[r²SCAN] Cd2Hg3S2Te3 [Imm2]: volume per atom = 25.6 Å3/atom
[EAM (force field)] Co2PtCu2 [R-3m]: volume per atom = 12.2 Å3/atom